First-principles data

Within r2SCAN on r2SCAN+rVV10 geometries, a free-standing Hf<sub>0.5</sub>Zr<sub>0.5</sub>O<sub>2</sub> slab (parent phase: non-polar orthorhombic Pbcn, orientation: (100), cation layers: 6) (orientation given in the axes of a 4.9 × 5.7 × 5.2 Å cell, Hf planes alternating with Zr planes, 1 HF per surface, in-plane cell area 30 Å²) (remark: not checked against measurements; the bare film is only metastable) is found to have an energy change from the bare film (per HF taken up, negative if favorable) of -2.613 eV.

Within LDA on r2SCAN+rVV10 geometries, a free-standing (001) film of 6 cation layers cut from polar orthorhombic (Pca21) ZrO2 (polar axis c, with 1 × (O²⁻ added on the positive face and O²⁻ taken off on the negative face) per 27 Å² cell, faces named by its polarization as cut) (remark: not checked against measurements; the film left that phase as it relaxed, and what it became depends on the search; rough, as the bare film leaves this phase) is found to have an energy change from the bare film (per pair of charges put on the faces, negative if favorable) of -0.002 eV.